{"compound": "HoCoSi", "space_group": "P4/nmm, No. 129", "method": "revTPSS", "V/N [A^3/atom]": 17}
{"compound": "In3VO6", "space_group": "Ia-3, No. 206", "system": "ion: Cu, by: interstitial, directions: 1", "method": "a learned potential (on structures that it relaxed and DFT didn't)", "lowest barrier to long-range interstitial Cu migration from a machine-learned interatomic potential [eV]": 0.341}
{"compound": "SiTeS", "space_group": "P21/c", "system": "(100) surface", "method": "DFT-r2SCAN", "surface energy per unit area [J m⁻²]": 0.0}
{"compound": "CaNb4O8", "space_group": "Cm, No. 8", "method": "DFT-r2SCAN", "incompressibility [GPa]": 177}
{"compound": "LiCeO2", "space_group": "P21/c", "method": "DFT-r2SCAN", "E_f [eV/atom]": -3.0}
{"compound": "ScVSi", "space_group": "Pmmn, No. 59", "method": "r²SCAN+rVV10", "incompressibility [GPa]": 118}
{"compound": "MoSeS", "space_group": "P-3m1, No. 164", "method": "optB86b-vdW", "V/N [A^3/atom]": 19}
{"compound": "fluorite-type CoSi2", "space_group": "Fm-3m", "method": "DFT-r2SCAN", "E_f [eV/atom]": -0.4, "experiment": "formation enthalpy -24.6 kcal/mol (298 K)"}
{"compound": "Ti2ZnN", "space_group": "Cmcm", "method": "the RPA on formation and cohesion (on r²SCAN's orbitals)", "remark": "from hcp Ti", "E_f (RPA) [eV/atom]": -1.05}
{"compound": "Dy3Au4Zn2", "space_group": "Pnma", "method": "r²SCAN+rVV10", "incompressibility [GPa]": 105}
{"compound": "Tm4As3Se", "space_group": "I4/mmm, No. 139", "system": "(001) slab", "method": "DFT-r2SCAN", "surface energy per unit area [J m⁻²]": 0.8}
{"compound": "Gd4CCl5", "space_group": "C2/m, No. 12", "method": "DFT-HSE06", "calculated band gap Eg [eV]": 0.0}
{"compound": "Ga4AlSb5", "space_group": "R3m, No. 160", "method": "r²SCAN+rVV10", "V/N [A^3/atom]": 29}
{"compound": "LaNi4Si", "space_group": "Cmmm, No. 65", "system": "(201) slab, spin polarization neglected", "method": "DFT (LDA)", "E_vac − EF [eV]": 4.0}
{"compound": "Sc2GeTe4", "space_group": "C2/m, No. 12", "method": "DFT-HSE06", "V/N [A^3/atom]": 30}
{"compound": "perovskite HoScO3", "method": "DFT-r2SCAN", "remark": "4f moments left out", "net spin moment [μB/atom]": 0.0}
{"compound": "TaCoSi", "space_group": "Pnma, No. 62", "method": "r²SCAN+rVV10", "density ρ [g/cm^3]": 11.45, "energy relative to competing phases [meV/atom]": -118, "cohesive energy of the solid [eV/atom]": 6.74, "DOS at the Fermi level [per eV per atom]": 0.22}
{"compound": "Ba2PI", "space_group": "R-3m, No. 166", "method": "DFT-r2SCAN", "E_f [eV/atom]": -1.7}
{"compound": "MnP-type NiSi", "system": "(111) slab, spin polarization neglected", "method": "DFT-r2SCAN", "E_vac − EF [eV]": 4.7, "experiment": "NiSi (Pnma): work function 4.84 eV (approximate value)"}
{"compound": "Rb2SiAs2", "space_group": "Ibam, No. 72", "system": "(130) slab", "method": "DFT-r2SCAN", "surface energy per unit area [J m⁻²]": 0.2}
{"compound": "L12 ScIr3", "space_group": "Pm-3m", "method": "DFT-r2SCAN", "incompressibility [GPa]": 265}
{"compound": "Ba2In5P5", "space_group": "Pnma, No. 62", "system": "(102) slab", "method": "r²SCAN+rVV10", "surface energy per unit area [J m⁻²]": 0.7}
{"compound": "YBi2O4I", "space_group": "P4/mmm", "method": "r²SCAN+rVV10", "net spin moment [μB/atom]": 0.0}
{"compound": "BaMg7Cd24Te32", "space_group": "Fmm2", "method": "HSEsol", "calculated band gap Eg [eV]": 1.8}